{"compound": "cluster of 5 Al atoms on the bare TiN(100) surface", "system": "no reaction with the surface", "method": "PBEsol", "remark": "the same calculation in r2SCAN+rVV10 missed its lab check; a larger cell may hold a lower, longer shape", "energy of the heaped or upright form less the flat-lying form [eV]": 0.31}